DFT results

DFT (r2SCAN) gives ZrPd6Si4 (P-6m2) a Zr 4d PDOS at E_F (states/eV/Zr atom) of 1.58, a Pd 4d PDOS at E_F (states/eV/Pd atom) of 0.28 and a Si 3p PDOS at E_F (states/eV/Si atom) of 0.37. DFT (r2SCAN) gives MgCu3Al2 (P4/mmm) a Cu 3d PDOS at E_F (states/eV/Cu atom) of 0.057 and an Al 3p PDOS at E_F (states/eV/Al atom) of 0.21. DFT (r2SCAN) gives MgPd2ZnGa (P21/m) a Pd 4d PDOS at E_F (states/eV/Pd atom) of 0.16, a Zn 3d PDOS at E_F (states/eV/Zn atom) of 0.006, a Ga 4s PDOS at E_F (states/eV/Ga atom) of 0.10 and a Ga 4p PDOS at E_F (states/eV/Ga atom) of 0.37. DFT (r2SCAN) predicts that Sc2ZnS (Cmcm) has a Sc 3d PDOS at E_F (states/eV/Sc atom) of 0.92, a Zn 3d PDOS at E_F (states/eV/Zn atom) of 0.023 and a S 3p PDOS at E_F (states/eV/S atom) of 0.041. DFT (r2SCAN) gives Fe3GaAl2 (Pmmm) a Fe 3d PDOS at E_F (states/eV/Fe atom) of 0.34, a Ga 4s PDOS at E_F (states/eV/Ga atom) of 0.010, a Ga 4p PDOS at E_F (states/eV/Ga atom) of 0.056 and an Al 3p PDOS at E_F (states/eV/Al atom) of 0.065. DFT (r2SCAN) predicts that LaYPd4In2 (P-6m2) has a La 5d PDOS at E_F (states/eV/La atom) of 0.68, a La 4f PDOS at E_F (states/eV/La atom) of 0.075, an Y 4d PDOS at E_F (states/eV/Y atom) of 0.59, a Pd 4d PDOS at E_F (states/eV/Pd atom) of 0.17, an In 5s PDOS at E_F (states/eV/In atom) of 0.043 and an In 5p PDOS at E_F (states/eV/In atom) of 0.73. r²SCAN+U predicts that Ni3Ti(PO4)4 (Pm) has a Ni 3d PDOS at E_F (states/eV/Ni atom) of 0.17, a Ti 3d PDOS at E_F (states/eV/Ti atom) of 0.022, a P 3p PDOS at E_F (states/eV/P atom) of 0.004 and an O 2p PDOS at E_F (states/eV/O atom) of 0.091. DFT (r2SCAN) gives Ag2PbBiF8 (P-1) an Ag 4d PDOS at E_F (states/eV/Ag atom) of 2.29, a Pb 6s PDOS at E_F (states/eV/Pb atom) of 0.061, a Pb 6p PDOS at E_F (states/eV/Pb atom) of 0.022, a Bi 6s PDOS at E_F (states/eV/Bi atom) of 0.028, a Bi 6p PDOS at E_F (states/eV/Bi atom) of 0.036 and a F 2p PDOS at E_F (states/eV/F atom) of 0.26. DFT (r2SCAN) gives Ta2Si (Pnma) a Ta 5d PDOS at E_F (states/eV/Ta atom) of 0.40 and a Si 3p PDOS at E_F (states/eV/Si atom) of 0.059. DFT (r2SCAN) gives La4MgRu2 (P1) a La 5d PDOS at E_F (states/eV/La atom) of 0.73, a La 4f PDOS at E_F (states/eV/La atom) of 0.062 and a Ru 4d PDOS at E_F (states/eV/Ru atom) of 0.31. DFT (r2SCAN) predicts that La3PtAg (C2/m) has a La 5d PDOS at E_F (states/eV/La atom) of 0.91, a La 4f PDOS at E_F (states/eV/La atom) of 0.093, a Pt 5d PDOS at E_F (states/eV/Pt atom) of 0.12 and an Ag 4d PDOS at E_F (states/eV/Ag atom) of 0.035. DFT (r2SCAN) gives Mg5Pd6Al (Immm) a Pd 4d PDOS at E_F (states/eV/Pd atom) of 0.23 and an Al 3p PDOS at E_F (states/eV/Al atom) of 0.66.